Calculated properties

formula & space group & case & theory & remark & highest zone-center phonon [cm-1] \\
\hline
ordered In0.5Ga0.25Al0.25Sb & Amm2, no. 38 & -0.5% biaxial strain in the (001) plane & PBEsol & without LO-TO splitting & 300 \\
NbSn3S7Se & R3m, no. 160 & - & MACE-MPA-0 (machine-learned potential) & without LO-TO splitting & 315 \\
InGeP & R3m & - & PET-OMat-S (machine-learned potential) & without LO-TO splitting & 291 \\
V4Mn & I4/m, no. 87 & - & PBEsol & without LO-TO splitting & 321 \\
Si3CSe8 & C2, no. 5 & - & PBEsol & without LO-TO splitting & 636 \\
MgZnSe2 & R3m & - & SevenNet-0 (machine-learned potential) & without LO-TO splitting & 293 \\
PbZnTe2 & R3m, no. 160 & +2% biaxial strain in the (0001) plane, other dimensions held & rVV10 & without LO-TO splitting & 179 \\
InAl2N2P & P3m1, no. 156 & - & PET-OMAD-S (machine-learned potential) & without LO-TO splitting & 698 \\